LDA run on 3C-SiC(110) slab, 6.2 Å thick hydrogen-passivated film finished: CBM depth below vacuum = 2.96 eV
PBEsol+D3(BJ) run on chalcopyrite AgInSe₂(110) slab, 4.4 Å slab finished: CBM depth below vacuum = 4.18 eV
GGA-PBEsol run on baddeleyite (ZrO₂), (001) surface plane, 10.4 Å slab finished: CBM depth below vacuum = 3.53 eV [experiment: ZrO2 (phase not stated): electron affinity 2.4 eV]
PBEsol+D3 run on Ag2AlGaAs2I2 in C2, (100) surface, 15.3 Å film finished: CBM depth below vacuum = 4.19 eV